Si atom occupying an Ni site in amorphous Ni₅₀Ta₅₀, mean over sites
functional: RPBE on r2SCAN geometries
remark: the same calculation in r2SCAN missed its lab check; a learned potential made the glass; only 2 sites gave a value; sites were chosen for an easy hop of the host's atom
activation energy of the vacancy hop relative to Ni's own (barrier difference less binding): -0.03 eV

Si on Ni's site in amorphous Ni55W45, mean over sites
functional: PBEsol on r2SCAN geometries
remark: the same calculation in r2SCAN missed its lab check; a learned potential made the glass; only 2 sites gave a value; sites were chosen for an easy hop of the host's atom
activation energy of the vacancy hop relative to Ni's own (barrier difference less binding): -0.02 eV

Ta on Ni's site in amorphous Ni55W45, mean over sites
functional: PBEsol on r2SCAN geometries
remark: the same calculation in r2SCAN missed its lab check; a learned potential made the glass; only 1 site gave a value; sites were chosen for an easy hop of the host's atom
activation energy of the vacancy hop relative to Ni's own (barrier difference less binding): -0.79 eV

Li atom occupying an Ni site in amorphous Ni₅₀Zr₅₀, mean over sites
functional: r²SCAN
remark: this method missed its lab check; a learned potential made the glass; only 1 site gave a value; sites were chosen for an easy hop of the host's atom
activation energy of the vacancy hop relative to Ni's own (barrier difference less binding): -0.33 eV